DFT results

Calculations on an In atom (neighbours O at 2.06, 2.10, 2.16, 2.28 and 2.29 Å; H at 1.95 Å; nearest metal Ga at 2.99 Å; 1.95 Å from the defect) at an O vacancy holding one H (charge +1; as H on metal; the missing O was bonded to 3 In and 1 Zn; nearest metals In at 2.1 Å, In at 2.1 Å, In at 2.5 Å, Zn at 2.7 Å and Ga at 3.1 Å) in melt-quenched amorphous InGaZnO4 (quench rate 3 K/ps) with LAK ΔSCF on r2SCAN geometries (remark: not checked against measurements; a learned potential made the glass; without the cell's charged background, about 0.2 eV higher per unit of positive charge) yield a core-level In 3d binding-energy shift (relative to its element's mean in the defect-free film) of -0.31 eV.